First-principles data

Q: What does r2SCAN give for a Ga atom (with a share of the trapped electrons; neighbours O at 1.85, 1.85 and 1.88 Å; nearest metal In at 2.64 Å; 2.77 Å from the defect) at interstitial H (charge -1; as a hydroxyl; nearest metals In at 2.5 Å, In at 2.7 Å, In at 2.7 Å, In at 2.7 Å and In at 2.8 Å) in amorphous In-Ga oxide (In:Ga = 2:1) (remark: a learned potential made the glass; metals trap two of the electrons, and in HSE06 such forms are almost never as stable as charge +1; includes a lasting rearrangement of the glass)?
A: The sphere-projected s population difference for the same atom (defective minus defect-free) is 0.07.